DFT results

Compound & Space group & Theory & Electronic density of states at the Fermi level N(E$_F$) [per eV per atom] \\
\hline
Sr$_2$Al$_3$Sn & #166 & r2SCAN & 0.43 \\